DFT results

crystal, space group, case, theory, remark, diffusion barrier of interstitial copper along the most favourable path [eV]
CaSeO3, "P21/c, no. 14", "ion: Cu, by: interstitial, directions: 1", "r2SCAN (on a learned potential's structures, which DFT didn't relax again where its forces were small, with any size correction from that potential's own relaxations)", here with no correction for the supercell's size, 0.621